Ba3Mn4Pd2As6 [#139] | DFT (r2SCAN) | E_f: -0.9 eV atom⁻¹
As4O4Cl12 [#2] | r²SCAN+D4 | E_f: -0.8 eV atom⁻¹
MnO2 (manganese dioxide) [#10] | r²SCAN+U | E_f: -1.8 eV atom⁻¹; vs observed: MnO2 (pyrolusite, β, P42/mnm): formation enthalpy -520.03 kJ/mol
InNbO4 [P2/c] | DFT (PBE) | E_f: -2.2 eV atom⁻¹
NbSe2Br2 [#2] | r²SCAN+D4 | E_f: -0.9 eV atom⁻¹
Ni4GaGe [#31] | DFT (r2SCAN) | E_f: -0.3 eV atom⁻¹
Mg2ZnS3 [#12] | r²SCAN+rVV10 | E_f: -1.4 eV atom⁻¹
Ni5Be4P [#12] | DFT (r2SCAN) | E_f: -0.4 eV atom⁻¹
PbNi3O6 [R3] | r²SCAN+U | E_f: -1.0 eV atom⁻¹
Mn5ZrSi8O24 [#125] | r²SCAN+U+rVV10 | E_f: -2.8 eV atom⁻¹
Li2MgAl [#225] | DFT (r2SCAN) | E_f: -0.1 eV atom⁻¹
Li3Ni2H10 [Fmmm] | DFT (r2SCAN) | E_f: -0.2 eV atom⁻¹
Cs2Mn4SnTe3 [#38] | r²SCAN+rVV10 | E_f: -0.6 eV atom⁻¹
1T-Sc2CCl2 [P-3m1] | DFT (r2SCAN) | E_f: -1.8 eV atom⁻¹
UAu2Cd2 [I4/mmm] | DFT (PBE) | E_f: -0.1 eV atom⁻¹
Sr3VO4F [I4/mcm] | DFT (PBE) | E_f: -2.8 eV atom⁻¹
magnesium aluminum oxide spinel [#227] | r²SCANh | E_f: -3.3 eV atom⁻¹; vs observed: formation enthalpy -2307.8 kJ/mol (spinel)
TbPd3PtCd3 [R-3m] | DFT (r2SCAN) | E_f: -0.6 eV atom⁻¹
HgSi2F6 [#14] | r²SCAN+D4 | E_f: -2.7 eV atom⁻¹
Gd2Al [Pnma] | DFT (r2SCAN) | E_f: -0.3 eV atom⁻¹
tetragonal Heusler Mn2RhSn | DFT (r2SCAN) | E_f: -0.3 eV atom⁻¹
NaCoH4 [#63] | DFT (PBE) | E_f: 0.0 eV atom⁻¹
Ag2Cu2O3 [#141] | DFT (PBE) | E_f: -0.4 eV atom⁻¹
Ba2MnTeO6 [#225] | r²SCAN+U+rVV10 | E_f: -2.4 eV atom⁻¹